Computed values

At the HSE06 on r2SCAN geometries level, an O atom (of a hydroxyl; neighbours Zn at 2.11 Å (which has 4 O), In at 2.24 Å (5 O), Zn at 2.25 Å (4 O); H at 0.975 Å; 0.98 Å from the defect) at interstitial H (charge +1; as a hydroxyl; nearest metals Zn at 2.4 Å, Zn at 2.4 Å, Ga at 2.7 Å, In at 2.9 Å and Zn at 3.4 Å) in amorphous InGaZnO4 of low density (4.75 g/cm³) (remark: such values missed their lab check; a learned potential made the glass) shows a quadrupole coupling C_Q of ¹⁷O of -5.37 MHz and a field-gradient asymmetry η of 0.21.